{"compound": "Cd2CrAl3O8", "space_group": "R-3m", "system": "[11-20], [0001] shear strain component = +1.12%", "method": "r²SCAN", "net magnetic moment μ [μB/atom]": 0.21}
{"compound": "La5As3", "space_group": "P63/mcm", "system": "on the lattice of La5Sb3", "method": "LDA", "DOS near EF (about ±0.4 eV) [states/eV per atom]": 0.980}